Computed values

- Br1 Cl5 Cs2 Ge1 (100) (space group I4mm), t_film = 7.3 Å: LDA valence band maximum below the vacuum level 6.82 eV
- Cr1 I3 Rb1 (space group C2/m): HSE12 maximum site-projected spin moment 3.859 μ_B
- PuPt5 (space group F-43m), Ni substituting for Pt (6-fold site), 1 in 20: PBEsol (remark: not the ground state) average bond length at the dopant site (6 nearest neighbors) 2.534 Å, relative variation of the volume per atom -1.139 %
- TiTa8 (space group I4/mmm): HSEsol electronic density of states near the Fermi level (within about 0.2 eV) 1.256 states/eV per atom
- lanthanum niobate (LaNbO4) (space group Cmc2_1), (010) surface plane, t_film = 14.6 Å: r2SCAN+D3(BJ) valence band maximum below the vacuum level 6.57 eV
- In5AsSb4 (space group I-4), (100) surface, 5.1 Å film: r2SCAN specific surface energy 0.74 J/m²
- ZnO (space group P3m1), neutral Zn vacancy (site 1 of 6), 36-atom cell, O-rich: r2SCAN+D3(BJ)-ATM ΔEf 2.85 eV
- Al6 Sr5 (space group P-6m2), neutral Sr vacancy (16-fold site), 33 atoms per supercell: r2SCAN+SOC electronic density of states near the Fermi level (within about 0.4 eV) 0.610 states/eV per atom
- In1 La4 Rh1 (001) (space group C2/c), t_film = 5.6 Å: HSE06 work function Φ 2.59 eV
- SrLa2RuO6 (space group R-3), neutral O vacancy, 30-atom cell: HSE06 maximum change in position of a host atom 0.444 Å
- Ga1 Rh2 Ta1 (110) (space group P4/mmm), t_film = 8.1 Å: r2SCAN work function Φ 4.58 eV
- Co2 H3 Mo2 Na1 O10 (space group C2/m): PBEsol maximum site-projected spin moment 2.505 μ_B